First-principles data

| crystal | space group | system | method | MLIP migration barrier of interstitial Li along the lowest-energy path [eV] |
|---|---|---|---|---|
| manganese tetrafluoride | Pna2_1 | ion: Li, by: interstitial, directions: 1 | a learned potential (on structures that it relaxed and DFT didn't) | 0.51 |